{"formula": "the reaction Rh(hfac)(CO)2* + O* → Rh(CO)2* + CF3C(O)2CHC(CF3)O* on Rh(111)", "case": "hfac: hexafluoroacetylacetonate", "xc": "optB88-vdW//rev-vdW-DF2", "remark": "this method puts whole depositions too far uphill", "reaction energy for separately adsorbed reactants and products [eV]": 1.03}
{"formula": "the reaction WOCl* → WCl* + O* on W(110)", "xc": "RPBE//rev-vdW-DF2", "remark": "this method puts whole depositions too far uphill", "reaction energy for separately adsorbed reactants and products [eV]": -0.08}
{"formula": "Zr2Al2O7 in non-crystalline form", "case": "reaction Al-O + H2O → Al-OH + H-O of one molecule with one Al-O bond, one representative site: d(Al–O) = 1.82 Å, attacked Al neighbors 5 O, leaving O neighbors 1 Al + 2 Zr, ∠Al–O–X = 108°, 136° from this bond", "xc": "r2SCAN on r2SCAN+rVV10 geometries", "remark": "the same calculation in r2SCAN+rVV10 missed its lab check on reaction energies; a learned potential made the glass; other bonds change too; the search is unsure in glasses with a metal; the attacked bond doesn't fully break", "net reaction energy E_rxn (reference: molecule in vacuum and empty glass matrix, negative values favorable) [eV]": 0.89}
{"formula": "decomposition of *CHC to *CH and *C on O-modified Ru(0001) (O adatom coverage 3.9 nm⁻²)", "case": "supercell area of 1.02 nm²", "xc": "RPBE//rev-vdW-DF2", "remark": "not checked against measurements", "reaction energy for separately adsorbed reactants and products [eV]": 0.31}
{"formula": "elementary step SiH2* → SiH* + H* on the Ni-terminated (100) surface of δ-Ni2Si (axes b < a < c)", "xc": "rev-vdW-DF2", "remark": "not checked against measurements", "reaction energy for separately adsorbed reactants and products [eV]": 0.03}
{"formula": "reaction MoCp(CO)2(NO)* + O* → Mo(cyclo[CCHCHCHCH])(CO)2(NO)* + OH* on Mo(111)", "xc": "rev-vdW-DF2", "remark": "this method puts whole depositions too far uphill", "reaction energy for separately adsorbed reactants and products [eV]": 0.94}
{"formula": "amorphous Al2O3 with 7.2 OH per 100 Å² of surface", "case": "reaction PhPO3H2 → C6H6O3P* + H* (by O-H scission; PhPO3H2 = phenylphosphonic acid), surface cell area 1.11 nm²", "xc": "HSE06-D3(BJ)//r2SCAN+rVV10", "remark": "not checked against measurements; one patch of a glass that a learned potential made; other bonds change too; the slab has a lower form", "energy of the adsorbed products relative to the separated reactants, with surface annealing [eV]": -2.58}
{"formula": "bare Cu(111)", "case": "reaction Ru(EtCp)2 → C14H17Ru* + H* (by C-H scission; Ru(EtCp)2 = bis(ethylcyclopentadienyl)ruthenium) at a full inhibitor layer of HCOOH (bound by HCOOH → CHO2* + ½ H2; 6.7 per nm²), 1.48 nm² cell", "xc": "r2SCAN+rVV10", "remark": "not checked against measurements; the inhibitors move aside, over an unknown barrier", "reaction energy from the separated reactants to the adsorbed products [eV]": 0.66}
{"formula": "amorphous SiO2 with 4.1 OH per 100 Å² of surface", "case": "reaction [C2H3O2]* + MoO2Cl2 → Cl* + [C2H3O2]MoO2Cl at a full inhibitor layer of acetic acid (bound by AcOH + OH* → C2H3O2* + H2O; 3.4 per nm²), surface cell area 1.45 nm²", "xc": "ωB97M-V//r2SCAN+rVV10", "remark": "not checked against measurements; one patch of a glass that a learned potential made; the by-product is still bonded; the slab has a lower form", "reaction energy ΔEr from isolated reactants to the intermediate before by-product release [eV]": 0.20}
{"formula": "the reaction SiH3OH* → SiH3* + OH* on Si-terminated tetragonal WSi2(112)", "xc": "rev-vdW-DF2", "remark": "not checked against measurements", "reaction energy for separately adsorbed reactants and products [eV]": -0.98}
{"formula": "SiIOCH(CH3)2* → SiOCH(CH3)2* + I* on the Si-terminated C54-TiSi2(111) surface", "xc": "optB88-vdW//rev-vdW-DF2", "remark": "not checked against measurements", "reaction energy for separately adsorbed reactants and products [eV]": 0.11}
{"formula": "the reaction Ti(N(CH3)2)2(NH)Cl* → Ti(N(CH3)2)2(NH)* + Cl* on N/Ti-terminated TiN(100)", "xc": "optB88-vdW//rev-vdW-DF2", "remark": "this method puts whole depositions too far uphill", "reaction energy for separately adsorbed reactants and products [eV]": 0.90}
{"formula": "the reaction Mo((CH3)3CN)(NH3)* → Mo((CH3)3CN)(NH2)* + H* on Mo/N-terminated β-Mo2N(001)", "xc": "RPBE//rev-vdW-DF2", "remark": "this method puts whole depositions too far uphill; the program warned about an electronic state", "reaction energy for separately adsorbed reactants and products [eV]": -1.27}
{"formula": "otherwise bare Ge(001)-(2×1)", "case": "reaction SiH2Cl* → SiH2* + Cl* (decomposition of an adsorbed fragment; the group's Cl moves to a surface Ge atom that is three or more bonds from its site, and its Si atom bonds to a surface Ge atom that is two bonds from its site) at the two atoms of one dimer (Ge-SiH2Cl and Sn-Cl), 2.56 nm² supercell", "xc": "HSE06-D3(BJ)//r2SCAN+rVV10", "remark": "not checked against measurements; a state with two lone dangling bonds may have a lower, spin-polarized form; other bonds change too", "reaction energy ΔE [eV]": 0.63}
{"formula": "reaction Si3H8* + I* → SiH3SiH2SiH2* + HI* on Si-terminated ZrSi2(021) (axes c < a < b)", "xc": "RPBE//rev-vdW-DF2", "remark": "not checked against measurements; a pose with a barely broken bond is lower", "reaction energy for separately adsorbed reactants and products [eV]": 0.51}
{"formula": "amorphous Si3N4 surface with 4.3 NH2 nm⁻² and 4.3 NH nm⁻²", "case": "reaction N-H* + Si(nBu)(OH)3 → N-Si(nBu)(OH)2* + H2O (Si(nBu)(OH)3 = butyltrihydroxysilane), surface cell area 1.16 nm²", "xc": "HSE06-D3(BJ)//r2SCAN+rVV10", "remark": "not checked against measurements; its edge-sharing tetrahedra may be unusually reactive; one patch of a glass that a learned potential made; the slab has a lower form", "reaction energy from the separated reactants to the adsorbed products [eV]": -0.99, "reaction energy from the separated reactants to the separated products [eV]": -0.47, "desorption energy of the gaseous by-product [eV]": 0.52}
{"formula": "CH3N(CH2)CH3(ads) → CH3N(CH)CH3(ads) + H(ads) on CoAl(110) with mixed Al/Co termination", "xc": "rev-vdW-DF2", "remark": "not checked against measurements", "reaction energy for separately adsorbed reactants and products [eV]": -0.31}
{"formula": "stepped 4H-SiC(000-1) surface with bilayer steps, H-terminated except at the reaction site", "case": "reaction SiH3* + H* → SiH2* + H2(g) (elimination from an adsorbed fragment; the group's H leaves with the other site's H) at an atom of a step's edge and the lower terrace's nearest (Si-SiH3 and C-H), 2.62 nm² supercell", "xc": "ωB97M-V//r2SCAN+rVV10 with a CCSD(T) cluster correction", "remark": "not checked against measurements", "ΔE to the non-interacting products (reaction energy) [eV]": 0.86, "ΔE_rxn (adsorbed products, before desorption) [eV]": 0.80, "desorption energy of the gaseous product [eV]": 0.06}
{"formula": "dissociation of adsorbed Al(CH3)F2 into adsorbed AlF2 and CH3 on the Al-terminated Al3Ti(110) surface", "xc": "rev-vdW-DF2", "remark": "this method puts whole depositions too far uphill", "reaction energy for separately adsorbed reactants and products [eV]": 0.58}
{"formula": "reaction Ti(N(CH3)2)4* + H* → Ti(N(CH3)2)3* + HN(CH3)2* on Si-terminated TiSi(210) (axes b < c < a)", "xc": "r2SCAN+rVV10//rev-vdW-DF2", "remark": "this method puts whole depositions too far uphill", "reaction energy for separately adsorbed reactants and products [eV]": -1.31}
{"formula": "amorphous HfO2 with 6.7 OH per 100 Å² of surface", "case": "reaction Hf(NEtMe)4 → HfC12H32N4(H)* (in which the surface's O-H bond parts, with what it took from the surface in brackets; Hf(NEtMe)4 = tetrakis(ethylmethylamido)hafnium) at a full inhibitor layer of bis(dimethylamino)dimethylsilane (bound by SiMe2(NMe2)2 + H* → SiC4H12N* + C2H7N; 1.7 per nm²), less one molecule per cell,, surface cell area 1.19 nm²", "xc": "ωB97M-V//r2SCAN+rVV10", "remark": "not checked against measurements; a product has no bond to the surface, and might desorb; one patch of a glass that a learned potential made", "reaction energy from the separated reactants to the adsorbed products [eV]": -1.64}
{"formula": "HCHO_ad → CH2_ad + O_ad on RhSi(011) (MnP-type, Si-terminated, axes b < a < c)", "xc": "r2SCAN+rVV10//rev-vdW-DF2", "remark": "not checked against measurements", "reaction energy for separately adsorbed reactants and products [eV]": 0.37}
{"formula": "amorphous WO3 with 4.1 OH per nm² (a model of tungsten's native oxide)", "case": "reaction O-H* + Mo(NtBu)2(NMe2)2 → O-Mo(NtBu)2(NMe2)* + HNMe2 (Mo(NtBu)2(NMe2)2 = bis(tert-butylimido)bis(dimethylamido)molybdenum), 1.46 nm² cell", "xc": "ωB97M-V//r2SCAN+rVV10", "remark": "not checked against measurements; a structure isn't fully relaxed; one patch of a glass that a learned potential made; other bonds change too; the product isn't quite the equation's", "reaction energy from the separated reactants to the adsorbed products [eV]": -3.37}
{"formula": "H/Si(001)-(2×1), H-covered everywhere but the reaction site", "case": "reaction SbH3(g) → SbH2* + H* (dissociative adsorption) at neighbouring atoms of two dimers in one row (bare Si and bare Si), 2.36 nm² supercell", "xc": "r2SCAN+rVV10", "remark": "not checked against measurements", "ΔE_rxn from the separated reactants to the product [eV]": -2.86}
{"formula": "the reaction CH2C(CH)CH2* → CH2C(C)CH2* + H* on N-terminated ε-TaN(10-11)", "xc": "rev-vdW-DF2", "remark": "not checked against measurements", "reaction energy for separately adsorbed reactants and products [eV]": -0.27}
{"formula": "the reaction RhH(PF3)3* → RhH(PF3)2* + PF3* on Al/Rh-terminated RhAl(110)", "xc": "r2SCAN+rVV10//rev-vdW-DF2", "remark": "this method puts whole depositions too far uphill", "reaction energy for separately adsorbed reactants and products [eV]": -0.75}
{"formula": "otherwise H-covered Si(001)-2×1, with one As atom just under the site", "case": "reaction Cl* + H* → HCl(g) (recombinative desorption) at the two atoms of one dimer (Si-Cl and Si-H), 2.36 nm² cell", "xc": "rev-vdW-DF2//r2SCAN+rVV10", "remark": "not checked against measurements", "ΔE_rxn (adsorbed products, before desorption) [eV]": 1.85}
{"formula": "reaction Al(CH3CH(CH2)CH3)2(Cp)* → Al(CH3CH(CH2)CH3)(Cp)* + CH3CH(CH2)CH3* on Al-terminated RuAl(100)", "xc": "rev-vdW-DF2", "remark": "this method puts whole depositions too far uphill", "reaction energy for separately adsorbed reactants and products [eV]": -0.03}
{"formula": "clean MgO(100) surface", "case": "etch step *OH + *OH → *O + H2O(g) (H2O forming from OH and a neighbouring OH; once the site has reacted with 2 HF), cell area 1.41 nm²", "xc": "r2SCAN+rVV10", "remark": "not checked against measurements; may include halogens' moves to other cations; other bonds change too; the initial surface may have a lower form", "reaction energy (to the separated products, at the best site found) [eV]": 0.83}
{"formula": "dissociation of adsorbed COOH into adsorbed COH and O on Ni(111)", "xc": "rev-vdW-DF2", "remark": "not checked against measurements", "reaction energy for separately adsorbed reactants and products [eV]": -0.28}
{"formula": "the reaction Al(CH2CHCH2)(CH3)* → Al(CH2CHCH2)* + CH3* on Al/Ir-terminated IrAl(110)", "xc": "r2SCAN+rVV10//rev-vdW-DF2", "remark": "this method puts whole depositions too far uphill", "reaction energy for separately adsorbed reactants and products [eV]": 0.52}
{"formula": "CH3CCHC(CH3)O(ads) → CH3CCHCCH3(ads) + O(ads) on Al3Sc(111) with mixed Al/Sc termination", "xc": "optB88-vdW//rev-vdW-DF2", "remark": "not checked against measurements", "reaction energy for separately adsorbed reactants and products [eV]": -1.76}